Computed values

With HISS + transition-state theory with r2SCAN prefactors, we obtain for interstitial H in amorphous In-Ga-Zn oxide (In:Ga:Zn = 2:1:2) (161-atom sample no. 2) (remark: a learned potential made the glass; the activation energy is too high, to judge by measurements) a log10 of the diffusivity's Arrhenius prefactor in cm²/s (charge +1, 100 to 400 °C) of -0.4.